SnGe₃O₈ (space group P2/m), substitutional N on the O site (N_O) (site 3 of 4), sublattice concentration 1/32; HSE; substitution energy: 4.3 eV
MgV₄O₈ (space group Pm), neutral missing O atom (Va_O) (site 5 of 8), supercell of 26 atoms; r²SCAN (remark: doubtful: the average over energy may be far from the value at the Fermi level itself, and can even change the other way); spin polarisation near the Fermi level: 90.57 %